formula; system; method; remark; result
α-cristobalite SiO2(101) with 4.9 Si-CH3 per nm²; etch step (*O)3Si(CH3) + HF(g) → (*O)3SiF + CH4(g) (HF replacing CH3), cell area 1.63 nm²; rev-vdW-DF2//r2SCAN+rVV10; r2SCAN+rVV10 missed its lab check on barriers; "activation barrier (from the adsorbed state) 1.93 eV; transition-state energy (relative to the separated reactants) 1.50 eV; reverse barrier (from the adsorbed products) 3.11 eV"
wurtzite-structure (B4) CoO(0001) with 5.7 bridging OH per nm², standing in for the native oxide of cobalt; reaction Ru(dmbd)(CO)3 → Ru(dmbd)(CO)2* + CO (Ru(dmbd)(CO)3 = tricarbonyl(2,3-dimethylbutadiene)ruthenium), supercell area of 1.40 nm²; rev-vdW-DF2//r2SCAN+rVV10; "r2SCAN+rVV10 missed its lab check on barriers; a lower path may exist; this method nearly closes the oxide's gap"; "activation barrier (from the adsorbed state) 1.04 eV; transition-state energy (relative to the separated reactants) 0.54 eV"
clean Rh(111); "reaction Et* + H* → C2H6 (ligand's removal by adsorbed hydrogen; following C2H6 → Et* + H*), surface supercell of 0.99 nm²"; r2SCAN+rVV10; "not checked against measurements; r2SCAN+rVV10's magnetism here may be an artefact"; "activation barrier 0.60 eV; reverse barrier (from the adsorbed products) 0.57 eV"
otherwise adsorbate-free Si(001)-2×1 at −3.0% in-plane strain; "reaction SiH2Cl* → SiHCl* + H* (decomposition of an adsorbed fragment; the group's H moves to a surface Si atom that is two bonds from its site, and its Si atom bonds to a surface Si atom that is two bonds from its site) at the two atoms of one dimer (Si-SiH2Cl and Si-Cl), surface supercell of 2.22 nm²"; r2SCAN+rVV10; "this method missed its lab check on barriers; a state with two lone dangling bonds may have a lower, spin-polarized form; the saddle may be that of another motion"; "activation barrier 1.10 eV; reverse barrier 1.87 eV"
β-phase Si₃N₄(0001) covered by 6.0 OH and 6.0 NH per nm²; reaction O-H* + Hf(MeCp)2Me(OMe) → O-Hf(MeCp)2(OMe)* + CH4 (Hf(MeCp)2Me(OMe) = methoxo(methyl)bis(methylcyclopentadienyl)hafnium), supercell area of 1.50 nm²; ωB97M-V//r2SCAN+rVV10; "r2SCAN+rVV10 missed its lab check on barriers; a lower path may exist; the slab has a lower form"; "activation barrier (from the adsorbed state) 1.06 eV; transition-state energy (relative to the separated reactants) -0.14 eV"
non-crystalline TiO₂ with 4.1 surface OH groups per square nanometer; "reaction C4H10O3P* + H2O → BuPO3H2 + OH* at a full inhibitor layer of butylphosphonic acid (bound by BuPO3H2 + OH* → PC4H10O3* + H2O; 3.4 per nm²), supercell area of 1.46 nm²"; r2SCAN+rVV10; "this method missed its lab check on layers' densities and losses; an unconfirmed saddle; one patch of a glass that a learned potential made; the products lie above the transition state; the saddle covers only an earlier part of the step; the saddle covers only part of the step; the top comes before the co-reactant splits"; "activation barrier (from the adsorbed state) 0.69 eV; transition-state energy (relative to the separated reactants) 0.01 eV"
H-terminated Si₀.₅Ge₀.₅(100)-(2×1) with one H per dimer atom; "etch step (*Si)2SiF2 + HF(g) + H2O(g) → (*Si)SiF3 + *SiH + H2O(g) (HF breaking the Si-Si back bond, with H2O as the proton's relay; once the site has reacted with 1 HF), initial d(Si–F) = 1.60 and 1.61 Å, d(Si–Si) = 2.34 and 2.35 Å at the reacting Si, 2.35 Å bond cleaved, 1.22 nm² supercell"; rev-vdW-DF2//r2SCAN+rVV10; "r2SCAN+rVV10 missed its lab check on barriers; one random arrangement of the alloy"; "activation barrier (from the adsorbed state) 1.23 eV; transition-state energy (relative to the separated reactants) 0.42 eV; reverse barrier (from the adsorbed products) 1.65 eV"
otherwise H-passivated 4H-SiC(0001) surface with bilayer-high steps; reaction AlCl3(g) → AlCl2* + Cl* (dissociative adsorption) at two neighbouring atoms of a step's edge (bare C and bare C), surface supercell of 2.62 nm²; rev-vdW-DF2//r2SCAN+rVV10; "r2SCAN+rVV10 missed its lab check on barriers; a higher saddle may lie on the way; a spin crossing wasn't calculated; the saddle covers only a later part of the step"; "activation barrier (from the start of the path) 0.19 eV; transition-state energy (relative to the separated reactants) -1.77 eV; reverse barrier 0.09 eV"
(2×1)-reconstructed Ge(100) surface with each dimer atom capped by a single H; etch step (*Ge)2(*GeH)GeF + H2O(g) → (*Ge)(*GeH)GeF(OH) + *GeH (H2O breaking the Ge-Ge back bond), in-plane cell area of 1.28 nm²; HSE06-D3(BJ)//r2SCAN+rVV10 with a ωB97M-V cluster correction; r2SCAN+rVV10 missed its lab check on barriers; "activation barrier (from the adsorbed state) 1.81 eV; transition-state energy (relative to the separated reactants) 1.39 eV; reverse barrier 1.01 eV"
non-crystalline HfO₂ with 6.7 surface OH groups per square nanometer; reaction O-H* + SnCl4 → O-SnCl3* + HCl, supercell area of 1.19 nm²; rev-vdW-DF2//r2SCAN+rVV10; "r2SCAN+rVV10 missed its lab check on barriers; a lower path may exist; one patch of a glass that a learned potential made; the saddle may be that of another motion"; "activation barrier (from the adsorbed state) 1.35 eV; transition-state energy (relative to the separated reactants) -0.40 eV"
clean germanium (001) surface with a 2×1 reconstruction; reaction Bi (adatom) + Ge (top layer) → Bi (top layer) + Ge (adatom) (an adatom's exchange into the top layer), surface supercell of 2.56 nm²; HSE06-D3(BJ)//r2SCAN+rVV10; not checked against measurements; "activation barrier 0.73 eV; reverse barrier 0.76 eV"